First-principles data

With mTASK, we obtain for a neutral Si-on-Mn antisite (site 2 of 2) in Na2MnSiSe4 in P-4 (32-atom cell) a net spin moment of the cell of 5 μB and a largest spin moment on one atom of 4.588 μB.